Simulation summary

BaY4Si5O17 [#11] was studied in r²SCAN, where its hole mass 7° off [10−1] equals 8.9 m0, its hole mass 6° off [101] equals 17 m0 and its hole effective mass along [010] equals 23 m0.
Within r²SCAN, CuGeON [#26] is found to have a hole effective mass along [001] of 0.63 m0, a m_h* (∥ a) of 1.2 m0 and a hole effective mass along [010] of 35 m0.